PBEsol, for the best-conducting or the mean polarisation run on Ba₂GaGe₃F₂ (P4̄m2), wavelength: 633, thickness: 10 finished: lowest plasmon energy (best-conducting or mean polarization) = 8.80 eV
PBEsol, for the best-conducting or the mean polarisation run on V₂CrB₆ (P6/mmm), wavelength: 633, thickness: 10 (remark: above a zero of ε1 at 5.59 eV that is too damped to count) finished: lowest plasmon energy (best-conducting or mean polarization) = 11.23 eV